Calculated properties

Crystal; Case; Functional; Remark; IR intensity per cell with the field normal to the surface [km/mol]
adsorbate-free TiN(100); "band of the Ti-O stretch of O bonded to Mo and Ti (mixed with the Mo-O stretch of O bonded to Mo and Ti; the higher in wavenumber of 2 such; one mode per cell) at the reacting site after the step MoO2Cl2 → MoO2Cl* + Cl*, slab model with a cell area of 1.2 nm²"; r2SCAN+rVV10; "not checked against measurements; the product may have lower forms"; 7.4